1. C$_{20}$H$_{18}$ (C2, no. 5), pressurized to 1.5 GPa: rVV10 calculated energy gap 2.67 eV
2. Hf$_{3}$Si$_{3}$N$_{8}$ (C2, no. 5): GW (G₀W₀@r2SCAN) calculated energy gap 2.91 eV
3. Pb2CSn (Ama2), +1.5% biaxial strain in the (001) plane: DFT-r2SCAN calculated energy gap 0.00 eV
4. C$_{14}$H$_{16}$N$_{2}$S$_{6}$ (P$\bar{1}$, no. 2), pressurized to 4 GPa: HSEsol calculated energy gap 1.49 eV
5. HfZr$_{2}$TiO$_{8}$ (I4/mmm, no. 139): DFT-PBEsol calculated energy gap 1.66 eV
6. Ga$_{8}$AsP$_{3}$Sb$_{4}$ (C2, no. 5), lattice fixed to that of Al$_{8}$AsP$_{3}$Sb$_{4}$: DFT-PBEsol calculated energy gap 0.45 eV
7. Bi2CN2O2 (P-3m1): evGW0@r2SCAN calculated energy gap 2.83 eV
8. Au$_{2}$CuIn (P4/mmm, no. 123): SCAN calculated energy gap 0.00 eV
9. BaCu$_{2}$O$_{2}$ (I4$_{1}$/amd, no. 141), under uniaxial strain of +3% in the [001] direction: DFT-PBEsol calculated energy gap 1.49 eV
10. ScCr2Ge2 (I4/mmm): r2SCAN+SOC calculated energy gap 0.00 eV
11. AlGa$_{3}$Te$_{3}$Se (Cm, no. 8), biaxially strained by +0.5% in the (001) plane: r2SCAN+D3(BJ) calculated energy gap 0.92 eV
12. Mg$_{2}$InSbN$_{4}$ (Pmn2$_{1}$, no. 31): DFT-HSE06 calculated energy gap 2.29 eV
13. C14H8Se2 (P21/c), at 6 GPa: HSE06+D3 calculated energy gap 2.76 eV
14. HfSnO$_{4}$ (Pmn2$_{1}$, no. 31), under uniaxial strain of +3% in the [001] direction: HSE06@PBE calculated energy gap 4.06 eV
15. Ru2CoSi (F-43m), on the lattice of Fe2CoSi: HSEsol calculated energy gap 0.00 eV
16. Mn2SnGe (I4mm), +3% biaxial strain in the (001) plane, other dimensions held: DFT-PBEsol calculated energy gap 0.00 eV